crystal & space group & functional & bulk modulus [GPa] \\
\hline
monoclinic Ti$_{2}$BC & C2/m, No. 12 & LDA & 221 \\
hexagonal ordered InTe$_{0.5}$Se$_{0.5}$ & P-6m2, No. 187 & r2SCAN+rVV10 & 25 \\
orthorhombic sodium lithium silver oxide Na$_{2}$LiAgO$_{2}$ & Ibam, No. 72 & r2SCAN & 63 \\
monoclinic MnIn$_{22}$SiAs$_{8}$Se$_{24}$ & Cm, No. 8 & r2SCAN+rVV10 & 33 \\
rhombohedral zinc tungsten nitride ZnWN$_{2}$ & R3m, No. 160 & r2SCAN & 273 \\
Sc3Ti6N8 & P-31m & r2SCAN & 231 \\
monoclinic hafnium pyroarsenate & P2$_{1}$/c, No. 14 & r2SCAN & 19 \\
orthorhombic TeSO$_{5}$ & P2$_{1}$2$_{1}$2$_{1}$, No. 19 & r2SCAN+rVV10 & 23 \\
BaIn3Ta4O12 & R-3m & r2SCAN & 149 \\
orthorhombic barium phosphide Ba$_{5}$P$_{3}$ & Pnma, No. 62 & r2SCAN+rVV10 & 30 \\
monoclinic cobalt germanide Co$_{7}$Ge & C2/m, No. 12 & r2SCAN & 195 \\
cubic yttrium zirconium carbide Y$_{6}$Zr$_{21}$C$_{26}$ & Fm-3m, No. 225 & PBEsol & 202 \\